{"formula": "CoMn3O8", "sg": "R-3m", "xc": "r²SCAN+U+rVV10", "mean phonon frequency (Co) [cm-1]": 340, "mean phonon frequency (Mn) [cm-1]": 336, "mean phonon frequency (O) [cm-1]": 501}
{"formula": "Y3IrO6", "sg": "R-3", "xc": "DFT (r2SCAN)", "mean phonon frequency (Y) [cm-1]": 193, "mean phonon frequency (Ir) [cm-1]": 174, "mean phonon frequency (O) [cm-1]": 425}